Simulation summary

Within optB88-vdW//rev-vdW-DF2, the reaction SiCH3* + H* → CH4* + Si* on Mo/Si-terminated tetragonal MoSi2(110) (remark: the same calculation in rev-vdW-DF2 missed its lab check) is found to have a transition-state energy relative to the separately adsorbed reactants of 2.30 eV.
Within RPBE//rev-vdW-DF2, the reaction Ru(dmpd)2* + O* → Ru(CH3C(CH)CHC(CH2)CH3)(dmpd)* + OH* on Ru(0001) precovered with 5.0 O per nm² (1.59 nm² cell, dmpd: 2,4-dimethylpentadienyl) is found to have a transition-state energy relative to the separately adsorbed reactants of 1.25 eV.